Q: What does DFT (LDA) give for As substituting for S (next to 2 Hg and 2 Zn) in Cd2Hg2ZnS5 in I-4m2 (20% As) (remark: doubtful)?
A: The total magnetic moment per cell is 0.111 μB and the highest spin magnetic moment among all atomic sites is 0.037 μB.